Simulation summary

A neutral Ga atom on Si's site in clean Si(001)-2×1, strained by −1.5% in its plane (2.29 nm² cell) was studied in r2SCAN+rVV10 (remark: includes a rearrangement of the surface), where its average Ga–host bond length for Ga in the second atomic layer equals 2.45 Å.